Calculated properties

crystal & symmetry & case & method & remark & result & lab value \\
\hline
Ca4MgPdSi2 & I4/mcm & (321) surface & DFT (r2SCAN) & - & work function Φ 3.17 eV & - \\
tetragonal Sc₃VO & P4/mmm, No. 123 & - & DFT (r2SCAN) & - & E_f -1.22 eV/atom & - \\
trigonal V₃Fe₃Sn₄ & P3̄m1, No. 164 & - & DFT (r2SCAN) & the magnetic order is undecided & maximum magnetic moment on an individual atom 2.76 μB; magnetic polarization J 0.67 T; unsigned degree of spin polarisation at EF 16 %; energy by which FM order is favored over the best competing order 4 meV per magnetic atom & - \\
SrZnS2 & Pca21 & - & DFT (r2SCAN) & - & E_f -1.68 eV/atom & - \\
AuInGa2O6 & Cm & - & DFT (r2SCAN) & - & net magnetization 0.00 Bohr magnetons per atom & - \\
C12H8N4S2 & P21/c & - & HSE06+D3 & - & calculated band-gap energy 1.28 eV & - \\
hexagonal Mn₃Fe₃BAs₂ & P6̄2m, No. 189 & - & DFT (r2SCAN) & - & V/N 11.9 A^3/atom & - \\
monoclinic Ag₂CuPO₄ & P2₁/c, No. 14 & - & r²SCAN+rVV10 & - & E_f -1.31 eV/atom & - \\
orthorhombic AgTiO₃ & Cmmm, No. 65 & - & hybrid DFT (HSE06) & - & V/N 11.6 A^3/atom & - \\
tetragonal Y₂BeAl₂O₇ & P4̄2₁m, No. 113 & - & hybrid DFT (HSE06) & - & calculated smallest direct gap 6.08 eV; bandgap calculated with spin–orbit coupling (SOC) 5.90 eV & - \\
ScV2O6 & Cm & - & hybrid DFT (HSE06) & the magnetic order is undecided & maximum magnetic moment on an individual atom 0.69 μB; magnetic polarization J 0.10 T; energy by which FM order is favored over the best competing order 0.0 meV per magnetic atom & - \\
W2O5 & Cm & - & LDA+U & - & spin-spiral wave vector magnitude q from the generalized Bloch theorem 168 ° per nm & - \\
Mn3WO6 & Pa-3 & - & r²SCAN+U, by a search for non-collinear orders & - & total magnetization from a noncollinear calculation 0.00 μB per formula unit & - \\
tetragonal La₂GeTe₄ & P4/mmm, No. 123 & - & r²SCAN+rVV10 & - & E_f -1.09 eV/atom & - \\
monoclinic Ni₂Pd₆Te & C2/m, No. 12 & - & DFT (r2SCAN) & - & mass density 10.94 g cm⁻³; atomization energy per atom 4.10 eV/atom; DOS at the Fermi level 0.595 per eV per atom & - \\
cubic Cs₂S & Fm3̄m, No. 225 & (1 1 1) facet & DFT (r2SCAN) & - & ionization potential (IP) 2.72 eV & - \\
In2HfO5 & P21/c & - & DFT (r2SCAN) & - & V/N 12.5 A^3/atom & - \\
tetragonal PCl₅ & P4/nmm, No. 129 & - & hybrid DFT (HSE06) & - & calculated smallest direct gap 3.84 eV & - \\
orthorhombic MnRu₂Se₅ & Pca2₁, No. 29 & - & r²SCAN+rVV10 & - & maximum magnetic moment on an individual atom 4.13 μB; magnetic polarization J 0.00 T; energy by which FM order is favored over the best competing order -131 meV per magnetic atom & - \\
monoclinic Ti₇Ge & C2/m, No. 12 & - & DFT (r2SCAN) & - & mass density 4.99 g cm⁻³; E_hull (compound itself excluded from the hull) 73 meV atom⁻¹; atomization energy per atom 4.76 eV/atom; DOS at the Fermi level 0.75 per eV per atom & - \\
tetragonal Nb₄Si & P4/nbm, No. 125 & - & DFT (PBEsol) & - & mass density 7.92 g cm⁻³; DOS at the Fermi level 0.76 per eV per atom & Nb4Si (hexagonal): density = 8.01 g/cm³ (theoretical density) \\
rhombohedral CrOsTcO₆ & R3, No. 146 & - & r²SCAN+U & - & E_f -1.62 eV/atom & - \\
Ni4Pd & R-3m & (01-12) surface & r²SCAN+rVV10 & - & work function Φ 4.81 eV & - \\
FeSeF7 & P21 & - & r²SCAN+U+rVV10 & - & maximum magnetic moment on an individual atom 4.05 μB; magnetic polarization J 0.00 T; energy by which FM order is favored over the best competing order -87 meV per magnetic atom & - \\
rock-salt NbC & - & - & DFT (r2SCAN) & - & net magnetization 0.00 Bohr magnetons per atom & - \\
tetragonal TaNb₄Fe₄P₄ & I4/m, No. 87 & (1 0 0) facet & DFT (r2SCAN) & - & surface formation energy 2.14 J/m^2 & - \\
tetragonal Sc₂WCoOs₄B₂ & P4/mbm, No. 127 & - & PBEsol, quasi-harmonic to first order & - & orientationally averaged linear TEC α at T = 300 K (GGA-PBEsol) 6.1 ×10⁻⁶ K⁻¹; DFT-PBEsol average linear TEC in the range 300–1000 K 6.8 ×10⁻⁶ K⁻¹; thermodynamic Gruneisen parameter γth from PBEsol at T = 300 K 1.82; PBEsol thermal pressure coefficient at 300 K 5.13 MPa/K & - \\
triclinic Na₄CaCd₃Zr₂O₁₀ & P1̄, No. 2 & - & hybrid DFT (HSE06) & - & net magnetization 0.00 Bohr magnetons per atom & - \\
monoclinic Hf₅C₄O & C2/m, No. 12 & - & DFT (r2SCAN) & - & mass density 12.83 g cm⁻³; E_hull (compound itself excluded from the hull) 15 meV atom⁻¹; atomization energy per atom 7.98 eV/atom; DOS at the Fermi level 0.22 per eV per atom & - \\
tetragonal Ti₅Co₈Rh₂In₅ & I4/m, No. 87 & - & DFT (r2SCAN) & - & magnetovolume expansion 3.03 %; degree of lattice deformation between the magnetic and nonmagnetic structures 0.62 % & - \\
rock-salt PbPo & - & - & r²SCAN+rVV10 & - & E_f -0.33 eV/atom & - \\
monoclinic Ag₃F₈ & P2₁/c, No. 14 & (0 1 0) facet & DFT (r2SCAN) & - & surface formation energy 0.35 J/m^2 & - \\